{"compound": "ZnO–HfO₂ glass (79 mol% ZnO, 21 mol% HfO₂)", "method": "r2SCAN+rVV10", "remark": "a learned potential made the glass", "material density [g/cm3]": 6.669, "elastic modulus (E) [GPa]": 101, "mean cation coordination number": 4.59, "mean bond length [Å]": 2.018, "energy of formation ΔEf [eV atom⁻¹]": -2.14}